DFT results

- stannite Cu2MnSnS4 (I-42m), at 300 K: r2SCAN κ_L 6.7 W/m-K, κ_L (isotopically pure) 6.7 W/m-K, lattice thermal conductivity κ_L for 100 nm grains 3.1 W/m-K, lattice thermal diffusivity 3.6 mm²/s, isochoric heat capacity per unit volume 1.87 MJ/(m³ K), heat-capacity-weighted anharmonic phonon linewidth as a percentage of frequency 2.2
- PbAs2O6 (P-31m), hole carriers: HSE06+SOC peak τ-scaled power factor σS²/τ at 300 K 7.2 ×10¹⁰ W/(m K² s), peak τ-scaled power factor σS²/τ at 600 K 26 ×10¹⁰ W/(m K² s), peak τ-scaled power factor σS²/τ at 900 K 53 ×10¹⁰ W/(m K² s)
- Mg2HgS3 (Fdd2): r2SCAN vibrational Helmholtz free energy at 50 K 39 meV/atom, vibrational Helmholtz free energy at 100 K 35 meV/atom, vibrational Helmholtz free energy at 200 K 17 meV/atom, vibrational Helmholtz free energy at 298 K -11 meV/atom, vibrational Helmholtz free energy at 600 K -137 meV/atom, vibrational Helmholtz free energy at 1000 K -363 meV/atom
- MgHgTe2 (Pmn2_1), hole carriers: HSE06+SOC Seebeck coefficient at 300 K and a carrier concentration of 1e+18 cm⁻³ 440 uV/K, Seebeck coefficient at 300 K and a carrier concentration of 1e+19 cm⁻³ 257 uV/K, Seebeck coefficient at 300 K and a carrier concentration of 1e+20 cm⁻³ 122 uV/K, Seebeck coefficient at 300 K and a carrier concentration of 1e+21 cm⁻³ 26 uV/K
- Hg2Zn2OF6 (Fd-3m), at 300 K: r2SCAN κ_L 2.3 W/m-K, κ_L (isotopically pure) 2.3 W/m-K, lattice thermal conductivity κ_L for 100 nm grains 1.9 W/m-K, lattice thermal diffusivity 0.82 mm²/s, isochoric heat capacity per unit volume 2.84 MJ/(m³ K), heat-capacity-weighted anharmonic phonon linewidth as a percentage of frequency 5.4
- Mg2(SeO3)F2 (Pnma): r2SCAN electronic contribution to the dielectric constant 2.68, ε_0 − ε_∞ 3.98, real part of the refractive index 1.64, optical anisotropy Δn 0.086, sub-bandgap reflectance 0.059, α_e 8.06 Å³ per formula unit
- IrSbP (P21/c): r2SCAN heat of formation -0.64 eV/atom
- CaSF (Cmce), T/K = 300: r2SCAN phonon frequency below which 50% of the heat is carried for a grain size of 100 nm 102 cm-1, phonon frequency below which 90% of the heat is carried for a grain size of 100 nm 211 cm-1